{"formula": "(100) orthorhombic Al3As2Sb surface", "sg": "Imm2, orthorhombic", "case": "10.3 Å thick", "xc": "PBEsol", "E_vac − E_CBM [eV]": 4.6}